Q: What does PET-OMat-S (machine-learned potential) give for Nb2Si2BiSb (space group P4mm, #99)?
A: The mixing enthalpy with respect to P4/nmm NbSiSb and P4/nmm NbSiBi is 8.433 meV atom⁻¹.